Calculated properties

Formula; Symmetry; Case; Theory; Remark; E_vac − E_VBM [eV]
FeWO4Cl; P4/nmm; two-dimensional crystal, layer count 1; HISS; not the ground state; 9.75
Cd2HgSe2Te; Cm; (010) surface, 11.0 Å film; PBEsol; -; 5.37
(100) Ca2HfO4 surface; Pbam; 14.2 Å thick film; HISS; -; 7.17
(001) CsVS2 surface; C2/c; 10.3 Å thick film; HSE06; doubtful: this k-mesh is coarse for a metal; 4.92
(101) ordered Rb2S0.5Se0.5 surface; P4/mmm; 18.0 Å thick film; PBEsol; -; 3.03
GeP; R3m; sheet, 3 layers; rVV10; doubtful; 5.01
(010) Al3PAs2 surface; Imm2; 17.9 Å thick film; r²SCAN; -; 5.71
Ga6Se5S; -; neutral selenium monovacancy (site 4 of 5) in a sheet, cell size N_atoms = 36; r2SCAN+D3(BJ)-ATM; -; 5.72
(100) CsTl2NbTe4 surface; I-42m; 20.5 Å thick film; SCAN+rVV10; -; 5.32
Sc2Te3; Fddd; (001) surface, 6.1 Å film; r²SCAN; -; 5.08
ordered Hf0.25Zr0.25Ti0.5S2; C2/m; two-dimensional crystal, 2L; rev-vdW-DF2; -; 6.23
ThSe2Cl2; C2/m; sheet, 3 layers; rVV10; -; 5.84
(110) chalcopyrite CuBSe2 surface; I-42d; 3.7 Å thick film; TASK; -; 5.64
(110) YTaN2O surface; Pmc21; 9.4 Å thick film; r²SCAN; -; 5.99
(100) Cd2ZnTe3 surface; C2; 13.5 Å thick film; HISS+SOC; -; 5.78
(100) Li2TlMnBr6 surface; P-1; 10.4 Å thick film; r²SCAN; doubtful: the cells may differ in a second way, such as a distortion that only some of them made, so their differences needn't come from the stated change; 6.71
HgTlCl; P4/nmm; (100) surface, 8.7 Å film; TASK; -; 5.52
ordered Hf0.6Zr0.4S1.6Te0.4; Cm; two-dimensional crystal, layer count 1; optPBE-vdW; -; 5.29
HfSe3; -; two-dimensional crystal; LDA; -; 5.53
(001) FeTeO3F surface; P21/c; 6.2 Å thick film; HSE06; not the ground state; 6.42
(010) BeCd2SeTe2 surface; Imm2; 8.5 Å thick film; PBEsol; -; 5.02
(010) Sr4BiBr5 surface; C2/m; 9.2 Å thick film; r²SCAN; -; 3.80
(001) SnGe2 surface; Imma; H-passivated thin film, t = 12.0 Å; HSEsol; doubtful: this k-mesh is coarse for a metal; 4.53
(010) InBiTe surface; Pnma; 6.7 Å thick film; vdW-DF3-opt2; -; 4.55
PtTeSe4; C2/m; two-dimensional crystal, layer count 1; HSE06+D3(BJ); -; 5.60
(100) Y2Sc5N7 surface; C2/m; 10.2 Å thick film; HISS+SOC; -; 3.58
(100) Ge3Si2C surface; I-4m2; H-passivated thin film, t = 7.4 Å; LDA; -; 4.16
(010) Mg2AgInS4 surface; Cm; 8.1 Å thick film; r2SCAN+D4; -; 5.89
(100) SrB2C2 surface; P4/mbm; 13.5 Å thick film; HSEsol+SOC; -; 4.39
ZrS2I2; -; sheet; PBEsol; -; 6.06
CsSnS3; -; slab model of the (110) surface, approximately 7 Å thick, with Se on the outermost S sites; HSE06; -; 5.73
(100) Al6P5Sb surface; C2; 5.9 Å thick film; r2SCAN+D3(BJ); -; 5.41